gaseous Pt(CO)4, name: tetracarbonylplatinum
functional: ωB97M-V//ωB97X-D3(BJ)
Pt 5d character of the orbital vacated on vertical ionization: 51 %
C 2p character of the orbital vacated on vertical ionization: 17 %
C 2s character of the orbital vacated on vertical ionization: 16 %
O 2p character of the orbital vacated on vertical ionization: 11 %
contribution from outside the free atoms' occupied shells to the orbital emptied by vertical ionisation: 5 %
root-mean-square orbital radius r_rms of the electron removed by vertical ionization: 1.7 Å